crystal, space group, functional, remark, excess enthalpy over a mechanical mixture of R3m BaSrCd2 and R3m CaSrCd2 [meV/atom]
ordered Ba0.375Ca0.125Sr0.5Cd, R3m, SOGGA11, doubtful: it includes the strain energy of another functional's geometry, 5.005
ordered Ba0.25Ca0.25Sr0.5Cd, Pm, HISS, doubtful: it includes the strain energy of another functional's geometry, 3.591